Compound & Space group & Theory & Formation energy [eV per atom] \\
\hline
tetragonal F$_2$O$_2$S & P4$_1$2$_1$2, No. 92 & r2SCAN+rVV10 & -1.67 \\
monoclinic Nb$_2$O$_6$Sc & P2$_1$/c, No. 14 & r2SCAN+rVV10 & -3.19 \\